DFT results

Q: What does r²SCAN give for vacancy-assisted Ag migration in TaN (space group P-6m2, hexagonal) (at a N lattice site with a paired N vacancy, rich limits bounded by the pure elements or by spontaneously forming vacancies, no competing compounds included) (remark: this method missed its lab check; may not be converged with the cell's size; an upper bound; diffusion in real samples may be far faster)?
A: The Ta-rich activation energy for diffusion via equilibrium vacancies is 5.36 eV and the N-rich activation energy for diffusion via equilibrium vacancies is 8.01 eV.

Q: What does RPBE on r2SCAN geometries give for vacancy-assisted Cu migration in TiAl₃ (space group I4/mmm, tetragonal) (at an Al lattice site with a paired Al vacancy, rich limits bounded by the pure elements or by spontaneously forming vacancies, no competing compounds included) (remark: the same calculation in r2SCAN missed its lab check; diffusion in real samples may be far faster)?
A: The Ti-rich activation energy for diffusion via equilibrium vacancies is 2.76 eV and the Al-rich activation energy for diffusion via equilibrium vacancies is 3.28 eV.

Q: What does PBEsol on r2SCAN geometries give for W migration by the vacancy mechanism in NiAl (space group Pm-3m) (on Al's site, paired with a vacancy of Al, rich limits set by the pure elements or spontaneous vacancies, ignoring other compounds) (remark: the same calculation in r2SCAN missed its lab check; diffusion in real samples may be far faster)?
A: The Ni-rich activation energy for diffusion via equilibrium vacancies is 3.20 eV and the Al-rich activation energy for diffusion via equilibrium vacancies is 4.32 eV.

Q: What does optB86b-vdW on r2SCAN geometries give for vacancy-assisted Zn migration in RuAl (space group Pm-3m, cubic) (at a Ru lattice site with a paired Ru vacancy, rich limits bounded by the pure elements or by spontaneously forming vacancies, no competing compounds included) (remark: the same calculation in r2SCAN missed its lab check; an upper bound; diffusion in real samples may be far faster)?
A: The Ru-rich activation energy for diffusion via equilibrium vacancies is 3.80 eV and the Al-rich activation energy for diffusion via equilibrium vacancies is 2.54 eV.

Task: estimate the PBEsol on r2SCAN geometries result for vacancy-assisted Ni migration in W₂C (space group P-31m, trigonal) (at a W lattice site with a paired W vacancy, rich limits bounded by the pure elements or by spontaneously forming vacancies, no competing compounds included) (remark: the same calculation in r2SCAN missed its lab check; diffusion in real samples may be far faster).
Answer: W-rich activation energy for diffusion via equilibrium vacancies 4.41 eV and C-rich activation energy for diffusion via equilibrium vacancies 4.31 eV